First-principles data

Calculations on Mg2Sc3Cu [P4/mmm, No. 123] with GGA-PBEsol yield a DOS within ~0.2 eV of EF of 1.009 states/eV per atom, an intraband plasma frequency ωp (isotropic average) of 3.305 eV, a bare in-plane plasma frequency ωp,ab of 3.707 eV, a ħω_p,c of 2.297 eV, a direction-averaged ρλ of 16.10 10⁻¹⁶ Ω m² and a ρ0λ within the basal plane of 13.06 10⁻¹⁶ Ω m².
Calculations on Au3InBi2 [I4/mmm, No. 139] with HSE12s (remark: doubtful) yield a DOS within ~0.2 eV of EF of 0.367 states/eV per atom.
Calculations on L12-ordered AuNi3 (in the unit cell of AuCu3) with MS-B86bl yield a DOS within ~0.2 eV of EF of 1.455 states/eV per atom, a mean magnitude of the group velocity on the Fermi surface of 2.171 10⁵ m/s, a spin polarization P close to the Fermi level of -77.09 % and a largest local magnetic moment (spin contribution) of 0.749 μ_B.
With r²SCAN, we obtain for Ni2In [Fd-3m, No. 227] a DOS within ~0.2 eV of EF of 1.191 states/eV per atom.
Calculations on PtZn2Ga [P4/mmm, No. 123] with WC yield a DOS within ~0.2 eV of EF of 0.236 states/eV per atom.
With GGA-PBEsol, we obtain for Ti3P [Pm-3n, No. 223] a DOS within ~0.2 eV of EF of 1.405 states/eV per atom.
Calculations on Zr3PtNi2Zn3 [P-62m, No. 189] with r²SCAN yield a DOS within ~0.2 eV of EF of 0.661 states/eV per atom.
With HSE, we obtain for V6PtMg [Pm-3, No. 200] a DOS within ~0.2 eV of EF of 0.778 states/eV per atom.
Calculations on Hf5Cd [P4/mmm] (+2% uniaxial strain along [100], other dimensions held) with TM yield a DOS within ~0.2 eV of EF of 1.146 states/eV per atom, an E(ε) − E(0) of 4.598 meV atom⁻¹ and a uniaxial stress σ (positive in tension) of 3.517 GPa.
Calculations on rock-salt TiC [Fm-3m] (+1.5% uniaxial strain along [001]) with r²SCAN yield a DOS within ~0.2 eV of EF of 0.128 states/eV per atom, an intraband plasma frequency ωp (isotropic average) of 3.815 eV, a bare in-plane plasma frequency ωp,ab of 3.807 eV, a ħω_p,c of 3.830 eV, a direction-averaged ρλ of 23.27 10⁻¹⁶ Ω m² and a ρ0λ within the basal plane of 23.29 10⁻¹⁶ Ω m².
With GGA-PBEsol, we obtain for LaZr2Ga2 [I4/mmm, No. 139] a DOS within ~0.2 eV of EF of 1.131 states/eV per atom, an intraband plasma frequency ωp (isotropic average) of 4.305 eV, a bare in-plane plasma frequency ωp,ab of 4.168 eV, a ħω_p,c of 4.566 eV, a direction-averaged ρλ of 10.54 10⁻¹⁶ Ω m² and a ρ0λ within the basal plane of 10.72 10⁻¹⁶ Ω m².
With AM05, we obtain for SrIr3Ga2 [P6/mmm, No. 191] (remark: doubtful) a DOS within ~0.2 eV of EF of 0.515 states/eV per atom.
With r²SCAN, we obtain for V2IrC [R3m, No. 160] a DOS within ~0.2 eV of EF of 0.506 states/eV per atom, a mean magnitude of the group velocity on the Fermi surface of 3.180 10⁵ m/s, an intraband plasma frequency ωp (isotropic average) of 4.002 eV, a bare in-plane plasma frequency ωp,ab of 4.540 eV, a ħω_p,c of 2.610 eV and a direction-averaged ρλ of 15.66 10⁻¹⁶ Ω m².
Calculations on V4Mo2N3 [C2, No. 5] with HSE yield a DOS within ~0.2 eV of EF of 0.524 states/eV per atom, a G_VRH of 148.6 GPa, a VRH-averaged elastic modulus E of 385.6 GPa, a Poisson's ratio (Hill) of 0.298, a speed of sound (longitudinal, polycrystalline) of 8.279 km/s and a vt (polycrystal) of 4.444 km/s.
Calculations on Ti4Mo3Pt [Pmmm] with r²SCAN yield a DOS within ~0.2 eV of EF of 1.021 states/eV per atom.
With HSEsol, we obtain for diindium selenide [C2/m, No. 12] (remark: doubtful: this method may have relaxed the cell to another structure than the given one) a DOS within ~0.2 eV of EF of 0.190 states/eV per atom.
With mBEEF, we obtain for Zr2HfN [Immm, No. 71] (in the unit cell of Zr2TiN) a DOS within ~0.2 eV of EF of 0.652 states/eV per atom and a mean magnitude of the group velocity on the Fermi surface of 3.579 10⁵ m/s.
With WC, we obtain for Hf4RhZn [P4/mmm, No. 123] (ε_biax = +2% in the (001) plane) a DOS within ~0.2 eV of EF of 0.626 states/eV per atom.
With PBEsol+SOC, we obtain for TaNbMoRh [F-43m, No. 216] a DOS within ~0.2 eV of EF of 1.002 states/eV per atom.
Calculations on CaIrMnSi2 [I-4m2, No. 119] with GGA-PBEsol yield a DOS within ~0.2 eV of EF of 0.483 states/eV per atom, a spin polarization P close to the Fermi level of -34.46 % and a largest local magnetic moment (spin contribution) of 2.382 μ_B.
Calculations on InBSb2 [P-4m2, No. 115] (+2% [100] uniaxial strain) with AM05 yield a DOS within ~0.2 eV of EF of 0.129 states/eV per atom.
Calculations on Hf2GaC [R-3m, No. 166] (+0.75% [11-20] uniaxial strain) with HSE yield a DOS within ~0.2 eV of EF of 0.231 states/eV per atom, a mean magnitude of the group velocity on the Fermi surface of 6.619 10⁵ m/s, an E(ε) − E(0) of 0.734 meV atom⁻¹ and a uniaxial stress σ (positive in tension) of 1.893 GPa.
With BEEF-vdW, we obtain for GeSi8C [R3m, No. 160] (in the unit cell of SnSi8C) a DOS within ~0.2 eV of EF of 0.043 states/eV per atom.
With SG4, we obtain for Cu2CdGeSeTe3 [Cm, No. 8] (ε_biax = +1.5% in the (001) plane) a DOS within ~0.2 eV of EF of 0.047 states/eV per atom, an E(ε) − E(0) of 2.027 meV atom⁻¹ and a mean biaxial stress (tension positive) of 0.838 GPa.
Calculations on RhPd [P-6m2, No. 187] with r²SCAN (remark: doubtful: a missing or small moment may come from starting with too little spin, or none) yield a DOS within ~0.2 eV of EF of 2.052 states/eV per atom, a mean magnitude of the group velocity on the Fermi surface of 2.649 10⁵ m/s, an intraband plasma frequency ωp (isotropic average) of 6.251 eV, a bare in-plane plasma frequency ωp,ab of 6.183 eV, a ħω_p,c of 6.385 eV and a direction-averaged ρλ of 4.978 10⁻¹⁶ Ω m².
With HSE, we obtain for CuRh2Zn [I-4m2, No. 119] a DOS within ~0.2 eV of EF of 0.290 states/eV per atom, a spin polarization P close to the Fermi level of -6.87 % and a largest local magnetic moment (spin contribution) of 0.681 μ_B.
With HSE, we obtain for Co4Ga3Ge [P4/mmm, No. 123] a DOS within ~0.2 eV of EF of 0.317 states/eV per atom, a spin polarization P close to the Fermi level of -16.72 % and a largest local magnetic moment (spin contribution) of 1.075 μ_B.
With DFT-LDA, we obtain for WNi2Au [P4/mmm, No. 123] a DOS within ~0.2 eV of EF of 0.580 states/eV per atom and a mean magnitude of the group velocity on the Fermi surface of 4.457 10⁵ m/s.
With HSE, we obtain for Sc5SbP4 [Immm, No. 71] (in the unit cell of Y5SbP4) a DOS within ~0.2 eV of EF of 0.075 states/eV per atom.
With N12, we obtain for Nb4TiMo3 [P4/mmm] a DOS within ~0.2 eV of EF of 1.042 states/eV per atom.
Calculations on Hf3VN [Pm-3m, No. 221] (in the unit cell of Hf3TiN) with rSCAN yield a DOS within ~0.2 eV of EF of 0.709 states/eV per atom and a largest local magnetic moment (spin contribution) of 0.002 μ_B.
With r2SCAN+rVV10, we obtain for In5NAs4 [R3m, No. 160] a DOS within ~0.2 eV of EF of 0.072 states/eV per atom.